First-principles data

According to DFT (PBE), Mn on the Zn site in ordered Cd0.5Zn0.5Te in P3m1 (11.1% Mn doping, +2% biaxial strain in the (0001) plane) has a total spin moment per cell of 5 μ_B and a maximum spin magnetic moment on a single atom of 4.140 μ_B. According to DFT-LDA, RbLaCl4 (11-20) in R-3m (10.2 Å thick layer) has a computed smallest valence-to-conduction band gap at the same k-point of 3.850 eV. According to PBE+D3(BJ), BiSbSTe2 in R3m has a min. optical phonon freq. at Γ (imag. as negative) of 47.11 cm^-1. According to DFT (PBE), a (101)-oriented surface of Co2B (dicobalt boride) in I4/mcm (4.8 Å thick layer) has a work function φ of 4.5 eV.